{"formula": "diffusion of the pair of substitutional Sn and a vacancy on Al sites in bulk θ-CuAl2", "xc": "RPBE", "remark": "not checked against measurements", "migration energy [eV]": 0.74}